Computed values

With r²SCAN, we obtain for Cd$_{2}$N$_{3}$Ti$_{4}$ [P6$_{3}$mc, No. 186] a mean specific surface energy of the Wulff polyhedron of 1.27 J m⁻², a fractional area of the dominant set of symmetry-equivalent faces on the Wulff polyhedron of 53 %, an ECS flatness of 2, an elongation ratio of the Wulff shape of 1, an equilibrium morphology sphericity of 0.83 and an E$_{form}$ (5 nm NP) of -1.221 eV per atom.

With r²SCAN, we obtain for MoN$_{4}$Ti$_{4}$ [I4/m, No. 87] (face: (0 0 1)) a mean specific surface energy of the Wulff polyhedron of 1.77 J m⁻², a fractional area of the dominant set of symmetry-equivalent faces on the Wulff polyhedron of 66 %, an ECS flatness of 1.01, an elongation ratio of the Wulff shape of 1, an equilibrium morphology sphericity of 0.81 and an E$_{form}$ (5 nm NP) of -1.458 eV per atom.

Calculations on Li$_{2}$O$_{13}$Si$_{6}$ [P2$_{1}$/c, No. 14] with r²SCAN yield a mean specific surface energy of the Wulff polyhedron of 0.47 J m⁻², a fractional area of the dominant set of symmetry-equivalent faces on the Wulff polyhedron of 81 %, an ECS flatness of 7.4 and an elongation ratio of the Wulff shape of 1.13.

Calculations on AlB$_{2}$Mo$_{2}$ [Pmmn, No. 59] with r²SCAN yield a mean specific surface energy of the Wulff polyhedron of 2.29 J m⁻², a fractional area of the dominant set of symmetry-equivalent faces on the Wulff polyhedron of 48 %, an ECS flatness of 1.23, an elongation ratio of the Wulff shape of 1.03, an equilibrium morphology sphericity of 0.91 and an E$_{form}$ (5 nm NP) of -0.286 eV per atom.

With r²SCAN+U, we obtain for O3-type CrKO$_{2}$ a mean specific surface energy of the Wulff polyhedron of 0.71 J m⁻², a fractional area of the dominant set of symmetry-equivalent faces on the Wulff polyhedron of 88 %, an ECS flatness of 1, an elongation ratio of the Wulff shape of 1.04, an equilibrium morphology sphericity of 0.84 and an E$_{form}$ (5 nm NP) of -2.060 eV per atom.

With r²SCAN, we obtain for Mo$_{5}$P$_{6}$ [Pm, No. 6] a mean specific surface energy of the Wulff polyhedron of 0.69 J m⁻², a fractional area of the dominant set of symmetry-equivalent faces on the Wulff polyhedron of 78 %, an ECS flatness of 6.42, an elongation ratio of the Wulff shape of 1, an equilibrium morphology sphericity of 0.54 and an E$_{form}$ (5 nm NP) of -0.478 eV per atom.

Calculations on Ti2CO [Fd-3m] with r²SCAN yield a mean specific surface energy of the Wulff polyhedron of 1.71 J m⁻², an ECS flatness of 1, an elongation ratio of the Wulff shape of 1 and an E$_{form}$ (5 nm NP) of -1.804 eV per atom.

With r²SCAN, we obtain for Ta4Hg2GaC2 [P63/mmc] a mean specific surface energy of the Wulff polyhedron of 1.25 J m⁻², a fractional area of the dominant set of symmetry-equivalent faces on the Wulff polyhedron of 53 %, an ECS flatness of 2.22, an elongation ratio of the Wulff shape of 1, an equilibrium morphology sphericity of 0.79 and an E$_{form}$ (5 nm NP) of -0.223 eV per atom.

Calculations on ScNb2N3 [C2/m] with r²SCAN yield a mean specific surface energy of the Wulff polyhedron of 1.38 J m⁻², an ECS flatness of 1.01, an elongation ratio of the Wulff shape of 1.03, an equilibrium morphology sphericity of 0.81 and an E$_{form}$ (5 nm NP) of -1.411 eV per atom.

With r²SCAN, we obtain for MoO$_{15}$TaTcW$_{2}$ [P-1, No. 2] a mean specific surface energy of the Wulff polyhedron of 0.30 J m⁻², a fractional area of the dominant set of symmetry-equivalent faces on the Wulff polyhedron of 68 %, an ECS flatness of 3.69, an elongation ratio of the Wulff shape of 1.15 and an E$_{form}$ (5 nm NP) of -2.124 eV per atom.

Calculations on Cu$_{3}$S$_{8}$ [R-3, No. 148] with r²SCAN+rVV10 yield a mean specific surface energy of the Wulff polyhedron of 0.36 J m⁻², a fractional area of the dominant set of symmetry-equivalent faces on the Wulff polyhedron of 56 %, an ECS flatness of 1, an elongation ratio of the Wulff shape of 1.39, an equilibrium morphology sphericity of 0.88 and an E$_{form}$ (5 nm NP) of -0.043 eV per atom.

With r²SCAN, we obtain for InTi5O4Te2 [P4/mmm] a mean specific surface energy of the Wulff polyhedron of 0.31 J m⁻², a fractional area of the dominant set of symmetry-equivalent faces on the Wulff polyhedron of 74 %, an ECS flatness of 5.8, an elongation ratio of the Wulff shape of 1, an equilibrium morphology sphericity of 0.58 and an E$_{form}$ (5 nm NP) of -1.961 eV per atom.